Computed values

Calculations on the BeIn₂Te₄(100) surface in I4̄, tetragonal with r2SCAN+rVV10 yield a surface energy of 0.52 J/m^2.
With r²SCAN, we obtain for the (110) surface of Co2FeAl in Fm-3m a surface energy of 2.53 J/m^2.
With r²SCAN, we obtain for the Na₃PdIn₃O₈(100) surface in C2/m, monoclinic a surface energy of 0.83 J/m^2.
With r²SCAN, we obtain for the sodium hexafluoroarsenate(110) surface in Fm3̄m, cubic a surface energy of 0.21 J/m^2.